crystal; method; result
Ru2Si/GaP(110) interface; r2SCAN meta-GGA; interfacial energy γ 0.780 J m⁻²
Sr5Ge3 on Ge(001); r2SCAN meta-GGA; interfacial energy γ 0.0348 J m⁻²
NiAs on CdSe(10-10); r2SCAN meta-GGA; interfacial energy γ 0.837 J m⁻²
Ag/Ni; r2SCAN meta-GGA; "interface energy 0.828 J m⁻²; interfacial work of separation 2.21 J m⁻²"